Task: estimate the WC result for LuPO₄(001) [I4₁/a] (5.5 Å film) (remark: doubtful: it includes the strain energy of another functional's geometry).
Answer: surface formation energy 0.91 J m⁻²

Q: What does r2SCAN+SOC give for the (100) surface of Sc2Zn2Sn [P4/mbm] (13.6 Å film) (remark: doubtful: it includes the strain energy of another functional's geometry)?
A: The surface formation energy is 1.30 J m⁻².

Task: estimate the DFT (r2SCAN) result for Cu₇In₆ [R-3m].
Answer: average DOS within approximately ±0.4 eV of the Fermi level 0.319 states/eV per atom

Task: estimate the PBE0 result for SrGeP2 [I-42d].
Answer: theoretical widest DOS gap near the Fermi level EF 2.018 eV and theoretical HOMO-LUMO gap 2.018 eV

Task: estimate the DFT (r2SCAN) result for a neutral palladium monovacancy (V_{Pd}) (8-fold site) in Pd₄CuAl₃ [P4/mmm] (32-atom cell, from the pure elements).
Answer: defect formation enthalpy ΔHf 1.79 eV

Q: What does SOGGA11 give for titanium-site scandium (Sc_{Ti}) (site 1 of 3) in ordered Hf₀.₅Ti₁.₅CAs [P3m1] (1 in 12)?
A: The substitutional energy is 0.24 eV.

Task: estimate the DFT-PBEsol result for a neutral iridium monovacancy (V_{Ir}) (site 1 of 4) in ScTi₂Ir₉ [P4/mmm] (48-atom cell).
Answer: average DOS within approximately ±0.4 eV of the Fermi level 0.848 states/eV per atom

Q: What does hybrid DFT (HSE06) give for YWN₃(001) [Cmcm] (9.0 Å film)?
A: The theoretical electronic band gap is 2.49 eV.

Q: What does rVV10 give for a sheet of GaSF [P3m1] (1 layer) (remark: doubtful)?
A: The conduction band minimum below the vacuum level is 4.00 eV.

Task: estimate the r2SCAN+SOC result for neutral interstitial palladium (Pdᵢ) in YPd₂Si [P6₃/mmc] (32-atom cell).
Answer: average DOS within approximately ±0.4 eV of the Fermi level 0.483 states/eV per atom

Task: estimate the DFT-PBEsol result for Hf₃Ti₂NbCoSb₂ [Amm2].
Answer: average volume per atom 18.6 Å³/atom

Q: What does vdW-DF-cx give for a neutral antimony monovacancy (V_{Sb}) (next to 3 Ga and 1 In) in ordered In₀.₄Ga₀.₆P₀.₂Sb₀.₈ [Cm] (30-atom cell) (remark: doubtful: the moment doesn't fit the electron count, so bands are partly filled on this k-mesh)?
A: The cell spin magnetic moment is 0.556 μ_B and the max. atomic spin moment ms is 0.067 μ_B.

Q: What does r2SCAN+SOC give for a neutral Ba vacancy (18-fold site) in Ba3Ga5 [P63/mmc] (32-atom cell, Ga-rich) (remark: doubtful: it includes the strain energy of another functional's geometry)?
A: The defect formation enthalpy ΔHf is -0.14 eV.

Q: What does hybrid DFT (HSE06) give for LaGa₃(001) [C2/m] (20.8 Å film)?
A: The theoretical electronic band gap is 0.00 eV.

Task: estimate the PET-OMat-S (machine-learned potential) result for silver-site mercury (Hg_{Ag}) (site 2 of 2) in PtAgO₂ [P2/m] (1 in 6).
Answer: substitutional energy 0.34 eV

Task: estimate the HISS result for SrRu₂Ga₅ [C2/m].
Answer: theoretical electronic band gap 0.00 eV

Q: What does PBEsol+D3(BJ) give for a (11-20) film of KZnP (about 8 Å thick)?
A: The IP is 3.85 eV.

Task: estimate the DFT-PBEsol result for CsCeS₂(11-20) [R-3m] (4.2 Å film).
Answer: vacuum work function 2.38 eV

Q: What does hybrid DFT (HSE06) give for GeSi₂(001) [Pmna] (8.3 Å film, hydrogen-capped)?
A: The conduction band minimum below the vacuum level is 3.25 eV.

Task: estimate the DFT-PBEsol result for a neutral Cd interstitial in Pb2CdSe3 [P-3m1] (24-atom cell, from the pure elements).
Answer: defect formation enthalpy ΔHf 2.00 eV

Q: What does DFT-PBEsol give for a neutral platinum monovacancy (V_{Pt}) in CuPtSb [F-43m] (24-atom cell)?
A: The average DOS within approximately ±0.4 eV of the Fermi level is 0.490 states/eV per atom.

Q: What does hybrid DFT (HSE06) give for La₃Au₄Sn₂(010) [C2/m] (4.7 Å film) (remark: doubtful: it includes the strain energy of another functional's geometry)?
A: The surface formation energy is 1.01 J m⁻².

Q: What does DFT-PBEsol give for NiAsS [Pca21] (remark: without LO-TO splitting)?
A: The maximum zone-center phonon frequency (no LO-TO splitting) is 346 cm-1.

Q: What does rigid-ion Morse (force field) give for the (001) surface of Ni4ZnO5 [Immm] (7.3 Å film) (remark: not the ground state)?
A: The surface formation energy is 2.08 J m⁻².

Task: estimate the DFT (r2SCAN) result for Co substituting for Ga in Rb3GaF6 [P-1] (1 in 4).
Answer: cell spin magnetic moment 4 μ_B and max. atomic spin moment ms 3.204 μ_B

Task: estimate the hybrid DFT (HSE06) result for Sc₄Pt₂CuZn(11-20) [R-3m] (11.5 Å film).
Answer: theoretical electronic band gap 0.00 eV

Q: What does hybrid DFT (HSE06) give for a neutral platinum monovacancy (V_{Pt}) in LaPtGe₂ [P2₁/m] (32-atom cell, from the pure elements) (remark: doubtful: it includes the strain energy of another functional's geometry)?
A: The defect formation enthalpy ΔHf is 2.84 eV.

Q: What does DFT (r2SCAN) give for KAgC2 [P4/mmm]?
A: The bulk modulus B is 33 GPa.

Q: What does DFT (r2SCAN) give for Al₅NP₄ [Imm2]?
A: The average volume per atom is 18.0 Å³/atom.

Task: estimate the AM05 result for neutral interstitial cobalt (Coᵢ) in Ba₃Co₄Ge₄ [I-43m] (33-atom cell).
Answer: average DOS within approximately ±0.4 eV of the Fermi level 0.835 states/eV per atom

Task: estimate the DFT (LDA) result for antimony-site bismuth (Bi_{Sb}) in ordered GaP₀.₇₅Sb₀.₂₅ [Amm2] (1 in 4) (remark: doubtful: it includes the strain energy of another functional's geometry).
Answer: substitutional energy 0.62 eV

Task: estimate the DFT (r2SCAN) result for the (110) surface of PdNiIn2 [Fm-3m] (4.5 Å film).
Answer: mean nearest-neighbour distance 2.706 Å, film thickness (nucleus to nucleus) 2.522 Å and shortest interatomic distance d_min 2.677 Å